Simulation summary

Compound	Space group	Method	Remark	Enthalpy of mixing ΔH_mix from the R3m end members BaTiO3 and SrTiO3 [meV/atom]
BaSrTi2O6	R3m	PET-MAD-S 1.6 (machine-learned potential)	doubtful: the cell and its end members may not have kept one structure	9.581